Calculated properties

- non-crystalline InGaZnO<sub>4</sub> carrying 6.9 OH per nm² of surface, Cl atom (in Cl2Zr; bonded to Zr, and to Ga of the surface) of the adsorbed product of the step O-H* + O-ZrCl3* → (O)2ZrCl2* + HCl (earlier: ZrCl4 binds at O-H and loses Cl as HCl), coverage 0.86 per nm²: PBEsol ΔSCF on r2SCAN+rVV10 geometries (remark: its lab check passed, but had no case like this; one small patch, and a learned potential made the glass; the surface is metastable, as it has a lower form; the product may have lower forms) Cl 2p3/2 core-level binding energy (CLBE, from the surface's pre-adsorption vacuum level, aligned to one measured peak) 203.33 eV
- elementary step HCO* + * → CH* + O* on Ir(100): harmonic transition-state theory on r2SCAN+rVV10//rev-vdW-DF2 (remark: the same calculation in rev-vdW-DF2 missed its lab check on barriers) log₁₀ of the forward rate constant k<sub>f</sub> (s⁻¹) at 200 °C 6.2, log₁₀ of the forward rate constant k<sub>f</sub> (s⁻¹) at 300 °C 7.4, log₁₀ of the forward rate constant k<sub>f</sub> (s⁻¹) at 400 °C 8.3, log10 k<sub>b</sub> (s⁻¹ per site, unit coverages) at 300 °C 3.8
- *CH<sub>2</sub>C(C)CH<sub>2</sub> → *CH<sub>2</sub>CC + *CH<sub>2</sub> on the Al-terminated (100) facet of NiAl: rev-vdW-DF2 length of the breaking C-C bond at the TS 2.18 angstrom, abs(ν<sub>imag</sub>) at the TS, rigid slab 362 cm-1, net atomic Bader charges summed over the adsorbate in the transition state -3.06 e, ΔZPE‡ (forward) -0.12 eV
- the reaction CH3CH2I* → CH3CHI* + H* on Ru(0001) precovered with 1.3 dmbd per nm², 1.59 nm² cell, dmbd: 2,3-dimethylbutadiene: harmonic transition-state theory on RPBE//rev-vdW-DF2 (remark: only an estimate, as no saddle converged; further bonds break past the saddle) log₁₀ of the forward rate constant k<sub>f</sub> (s⁻¹) at 200 °C -2.7, log₁₀ of the forward rate constant k<sub>f</sub> (s⁻¹) at 300 °C 0.1, log₁₀ of the forward rate constant k<sub>f</sub> (s⁻¹) at 400 °C 2.0
- alpha-cristobalite SiO<sub>2</sub> (101) surface carrying 4.9 × 10¹⁴ single silanols/cm², band of the Si-O stretch of OH bonded to Si (one mode per cell) at the reacting site after the step O-H* + Ru(EtCp)(dmpd) → O-Ru(EtCp)* + Hdmpd (dmpd = 2,4-dimethylpentadienyl), 1.6 nm² cell: r2SCAN+rVV10 (remark: the product may have lower forms) average length of the stretching bonds 1.627 angstrom, Cartesian interatomic force constant along the bond 26.3 eV/Å²
- HfZrO4 (Pc), Mg on Hf's site next to a vacancy of O, on the O site with 2 Hf + 1 Zr neighbours at a mean 2.11 Å, net spin 1 μB at charge +1 and 0 μB at charge 0: DD-r2SCAN (remark: one charge is never the lowest (negative U); from an extrapolated curve; such values missed their lab check) Franck–Condon relaxation energy in charge state +1 after a vertical transition from charge state 0 1.33 eV, Huang–Rhys factor S for relaxation in charge state +1 from the geometry of charge state 0 34
- alpha-aluminium oxide (R-3c, rhombohedral), oxygen-site hydrogen (H<sub>O</sub>), charge -2, 1 unpaired electron, H relaxed off the site, like an interstitial beside a vacancy, no free-carrier scattering, 1e20 defects/cm³, averaged over directions: r2SCAN + T-matrix and Boltzmann transport (remark: this method missed its lab check on dopants that give free carriers; the defect's scattering is probably a little low; leaves out scattering by the defect's spin or reorientation) reduction in lattice thermal conductivity at 300 K 36 %, additional thermal resistivity at 300 K 14 m K/kW
- ferroelectric o-phase (Pca21) Hf<sub>0.5</sub>Zr<sub>0.5</sub>O<sub>2</sub> (001) layer between two grounded W (110) contacts, 8 cation planes thick, ordered alloy, bcc W strained to fit the film, abrupt single-domain model, polarization counted from cubic fluorite, with Mo in place of the metal of the electrode's first plane at its top interface: LDA on r2SCAN+rVV10 geometries (remark: not checked against measurements; such voltages were far off in lab checks, mostly with the wrong sign) internal bias voltage at zero displacement field (top minus bottom electron barrier height) -0.13 V
- hydroxylated monoclinic HfO2(001), with 7.6 bridging OH per nm², reaction O-H* + (O)2GaMe* → (O)3Ga* + CH4 (later ligand exchange; following O-H* + GaMe3 → O-GaMe2* + CH4 and then O-H* + O-GaMe2* → (O)2GaMe* + CH4; the grafted Ga is bonded to three O of the surface), 1.06 nm² cell: r2SCAN+rVV10 zero-point vibrational energy correction to the activation barrier -0.14 eV
- amorphous Ga2O3, O atom (bonded to 3 Ga at 1.82 to 2.18 Å), defect-free, quenched sample 7: HSE06 on r2SCAN geometries (remark: such values missed their lab check; a learned potential made the glass; the sign means little, as η is near 1) ¹⁷O QCC (C_Q) 5.28 MHz
- hexagonal gallium(III) nitride, defect pair of nitrogen-site phosphorus and a gallium self-interstitial (P<sub>N</sub>–Ga<sub>i</sub>), net spin 0 μB at charge +3 and 1 μB at charge +2, in a metastable form at charge +2: HISS (remark: one charge is never the lowest (negative U)) total mass-weighted distortion ΔQ (+3/+2) 2.11 amu^½ Å, largest single-atom relaxation between charge states +3 and +2 0.20 angstrom
- reaction W(CH3)* → W* + CH3* on Si-terminated tetragonal WSi2(112) precovered with 4.8 CH per nm², 1.24 nm² cell: RPBE//rev-vdW-DF2 (remark: this method puts whole depositions too far uphill; the surface itself rearranges; the layer rearranges into a higher form than its reference, and a lower one may exist) ΔE of reaction with adsorbates at infinite separation -0.28 eV
- Rh (Fm-3m), cleavage through a sheet of Sn on Rh sites in the (111) plane, 4.0 Sn per nm² or 1 per 4 primitive cells of the plane, neutral cell, cut between atomic planes 2.19 Å apart: PBEsol on rescaled r2SCAN geometries (remark: not checked against measurements) rigid ΔW<sub>sep</sub> per Sn atom (doped minus pure crystal) -1.08 eV, maximum traction under rigid separation (estimated at the r2SCAN peak-traction opening) 32.6 GPa, estimated change in peak cohesive stress (σ<sub>max</sub> − σ<sub>max</sub>,pure)/σ<sub>max</sub>,pure at the r2SCAN peak-traction opening -13.9 %
- OH⁻-induced splitting of TaO(OH)<sub>2</sub>-OTaO(OH)<sub>2</sub> (Ta<sub>2</sub>O<sub>5</sub> model cluster) at its Ta–O bond under aqueous conditions, 3 further explicit waters, etchant at 1 mol/L, hydrolysis: r2SCAN-D4/SMD//B3LYP-D4 (remark: this method missed its lab check; the change with temperature is unreliable; the metal has fewer neighbors than in many solids, so may react far more easily than its film; the metal may hold too few waters; ωB97M-V's barriers on metals are below measured ones; forms with a further bridge, which can be much lower, were left out) log₁₀(k<sub>TST</sub>/s⁻¹) per bond (80 °C, [etchant] = 1 M) 5.3
- zircon-type hafnium orthosilicate, defect pair of hafnium-site lanthanum and an interstitial hydrogen atom (La<sub>Hf</sub>–H<sub>i</sub>), in its lowest form at each charge: DFT-HSE06 (remark: the supercell may bias an open shell's anisotropy; not checked against measurements) thermodynamic transition level ε(+1/0) relative to the valence band maximum at a hydrostatic volumetric strain of -1.5% 0.276 eV, thermodynamic transition level ε(+1/0) relative to the valence band maximum at a hydrostatic volumetric strain of +1.5% 0.255 eV, CTL (+1/0) referenced to the valence band edge, -2% in-plane biaxial strain on (001) 0.472 eV, ε(+1/0) − E<sub>VBM</sub> for the lowest-energy orientation under [100] uniaxial stress at -1% strain 0.310 eV, ε(+1/0) − E<sub>VBM</sub> for the lowest-energy orientation under [100] uniaxial stress at +1% strain 0.216 eV
- C on O's site with added H near the interface of amorphous SiO2 on amorphous InGaZnO4 (model 2), 3.7 Å into the amorphous InGaZnO4 from interface 1: HISS (remark: one site in one model; includes a wider rearrangement of the stack; an unsure charge correction; the passivant doesn't stay bonded at the defect; its depth differs with its charge; not checked against measurements) binding energy of H relative to a free H atom (positive if bound), Fermi level at the VBM of amorphous InGaZnO<sub>4</sub> 5.20 eV, dissociation energy for release of a free H atom, E<sub>F</sub> at midgap of a-InGaZnO<sub>4</sub> 3.43 eV
- amorphous In-Ga-Zn oxide (In:Ga:Zn = 1:3:2), O atom (bonded to 1 In and 2 Zn; to 1 In and 3 Zn without the defect; 3.45 Å from the defect) at an O vacancy with one H 3.9 Å away (charge -1; as H on metal; the missing O was bonded to 2 Ga and 1 Zn; the metals nearest to the vacant site are Zn at 1.2 Å, Ga at 1.8 Å, Ga at 2.2 Å, Zn at 3.1 Å and Zn at 3.6 Å): HSE06 on r2SCAN geometries (remark: such values missed their lab check; a learned potential made the glass; metals trap two of the electrons, and in HSE06 such forms are almost never as stable as charge +1; includes a lasting rearrangement of the glass) ¹⁷O QCC (C_Q) -6.01 MHz
- β-Si<sub>3</sub>N<sub>4</sub>(0001) with 6.0 F and 6.0 NH per nm², surface F atom (bonded to Si, and to Ta of the adsorbate; level with the adsorbate-free surface's top heavy atom) beside intact adsorbed TaCl5, coverage 0.67 per nm²: r2SCAN on r2SCAN+rVV10 geometries atoms-in-molecules (AIM) charge on F in the ground state -0.87 e, Bader charge of F with the core hole (hole charge included) -0.08 e
- bare RuAl(110), ordered monolayer of the carboxylic acid C13H26O2 (R-COOH → RCOO* + ½ H2, R = dodecyl), 3.99 molecules per nm², 1 per cell: r2SCAN+rVV10 on rev-vdW-DF2 geometries (remark: this kind of calculation missed its lab check; r2SCAN+rVV10's magnetism here may be an artefact; such changes were mostly too negative) ΔWF upon coating -1.10 eV
- bilayer of PtSSe (S-Pt-Se from the bottom) in AbC BcA stacking, sites lettered from the bottom, anions in capitals: rev-vdW-DF2 (remark: not checked against measurements) out-of-plane potential difference (top minus bottom, in vacuum) 1207.1 mV, ω<sub>shear</sub> (rigid layers) 12.6 cm-1, ω<sub>LBM</sub> (rigid layers) 28.5 cm-1
- niobium subnitride (P-31m, trigonal), vacancy-mediated migration of rhodium, on Nb's site, paired with a vacancy of Nb: RPBE on r2SCAN geometries (remark: the same calculation in r2SCAN missed its lab check) extrinsic diffusion activation energy (fixed vacancy concentration) 2.38 eV
- bare anatase TiO2(101), etch step F2(g) → F (on 1 O) + F (on 1 Ti) (F2 breaking its F-F bond), 1.16 nm² cell: transition-state theory on RPBE//r2SCAN+rVV10 (remark: not checked against measurements) log10 of the rate of passage through the TS in s⁻¹ per free site from the gas-phase reactant at 1 Torr and 25 °C -0.9, log10 of the rate of passage through the TS in s⁻¹ per free site from the gas-phase reactant at 1 Torr and 250 °C 0.7, log10 of the rate of passage through the TS in s⁻¹ per free site from the gas-phase reactant at 1 Torr and 600 °C 1.8
- near-interface N vacancy in Al<sub>2</sub>O<sub>3</sub>/Al<sub>0.25</sub>Ga<sub>0.75</sub>N(0001), 1.5 Å into the Al0.25Ga0.75N from interface 1, the Ga face, (0001), of Al0.25Ga0.75N against Al2O3: TASK (remark: one site in one model; one charge is only metastable; the defect moves or rebonds away from this site; the same calculation in HSE06 missed its lab check) (+1/0) charge transition level above the VBM of Al<sub>0.25</sub>Ga<sub>0.75</sub>N 3.84 eV
- amorphous indium gallium zinc oxide with an atomic ratio of In:Ga:Zn = 1:1:4, O atom (neighbours Zn at 1.94 Å (which has 5 O), Zn at 2.02 Å (4 O), In at 2.08 Å (5 O), Zn at 2.19 Å (4 O); 2.21 Å from the defect) at an O vacancy with one H 4.2 Å away (charge -1; as H on metal; the missing O was bonded to 1 In and 3 Zn; the metals nearest to the vacant site are Ga at 1.5 Å, In at 1.8 Å, Zn at 2.5 Å, Zn at 2.6 Å and Zn at 3.3 Å): r2SCAN ΔSCF (remark: not checked against measurements; a learned potential made the glass; metals trap two of the electrons, and in HSE06 such forms are almost never as stable as charge +1; without the cell's charged background, about 0.2 eV higher per unit of positive charge) O 1s XPS binding energy shift vs. the mean over O atoms in the defect-free film -1.39 eV
- amorphous In-Zn-O with In:Zn = 5:1, In atom (bonded to 6 O at 2.04 to 2.42 Å), defect-free, quenched sample 6: DFT-r2SCAN (remark: such values missed their lab check, which had only other elements; a learned potential made the glass) ¹¹⁵In NQCC (C_Q) -293 MHz, η (EFG) 0.83
- monoclinic ZrO2 (P21/c), Ti on Zr's site next to a vacancy of O, charge -1, spin 1/2, on the O site with 3 Zr at a mean 2.09 Å, about C1 symmetry, nucleus: O with 2 Zr at 2.03 to 2.12 Å and 1 Ti at 2.04 Å, 2.04 Å from the atom with the most spin: r2SCAN on HSE06 geometries (remark: in a test radical the isotropic part was over 25% off the all-electron value) ¹⁷O isotropic hyperfine coupling constant 5.64 MHz, ¹⁷O anisotropic hfi parameter (A∥ − a)/2 -0.94 MHz
- first transition state in the aqueous cleavage of the Si-N bond of Si(NH2)2F-N(SiH3)2 (a cluster model of silicon nitride) by HO2⁻ (keeping its O-O bond), 3 further explicit waters, etchant at 1 mol/L, associative path; at this point: Si-O forms and H transfer: ωB97M-V/SMD//B3LYP-D4 Si-N WBO (bond to leaving group) 0.69, intrinsic atomic orbital partial charge on the central silicon atom 1.80 e, IAO atomic charge on the departing N atom -1.34 e, Wiberg index for the partially formed Si-O bond 0.20
- adsorbed SiH<sub>3</sub>SiH<sub>2</sub> on the Si-terminated (10-12) surface of TaSi<sub>2</sub> at a preadsorbed Si coverage of 11.8 atoms nm⁻², 1.53 nm² cell: rev-vdW-DF2 adsorbate net charge from Bader charge analysis 0.15 e, change in surface work function after adsorption -0.26 eV, largest harmonic frequency of the adsorbed species 2155 cm-1
- β-ZrF<sub>4</sub>(100) decorated with a single ZrF<sub>4</sub> unit, ligand transfer F* + HBr → Br* + HF, which hands Br to the added Zr atom (originally bonded to 6 F), 1.54 nm² cell: r2SCAN+rVV10 length of the newly formed Br-Zr bond in the product 2.48 angstrom
- 4H-carborundum, defect pair of silicon-site vanadium and the carbon vacancy, in its lowest form at each charge: HSEsol (remark: not checked against measurements) minimum principal component of the elastic dipole tensor, charge state +1, Fermi level at the valence band maximum (positive for expansion) -5.0 eV, intermediate principal component of the defect elastic dipole in charge state +1, Fermi energy at the valence-band maximum, positive for a defect that expands the host 2.1 eV, highest principal component of the elastic dipole tensor, P<sub>max</sub> (charge state +1, Fermi level at the valence band maximum, positive for expansion of the host) 2.1 eV
- Sn_2/H:Si(100)-(2×1), each dimer atom singly H-capped, lowest form found, unreacted with the surface: rev-vdW-DF2 (remark: the same calculation in r2SCAN+rVV10 missed its lab check; rests on an intact structure that is metastable against reacting with the surface; the program warned about an electronic state; the flat form isn't level) E<sub>b</sub> = (E<sub>slab</sub> + n E<sub>atom</sub> − E<sub>cluster</sub>/slab)/n 1.96 eV
- an N vacancy with added O near the interface of Si3N4 on the polar faces of Al0.25Ga0.75N, 1.4 Å into the amorphous Si3N4 from interface 2, the N face, (000-1), of Al0.25Ga0.75N against Si3N4: TASK (remark: one site in one model; the same calculation in HSE06 missed its lab check) (+1/-1) charge transition level above the VBM of Al<sub>0.25</sub>Ga<sub>0.75</sub>N 2.87 eV